DFT results

Compound; Symmetry; Method; Work function [eV]
CaAu5 (100) surface; F-43m, #216; r²SCAN; 4.72